First-principles data

Sc2ZnAl (P4/mmm, tetragonal), +3% (110) biaxial strain by r²SCAN → near-Fermi-level density of states (DOS, window half-width ≈ 0.2 eV) 0.607 states/eV per atom, mean magnitude of the group velocity on the Fermi surface 3.813 10⁵ m/s, strain energy 19.25 meV per atom, mean in-plane stress (negative in compression) 5.062 GPa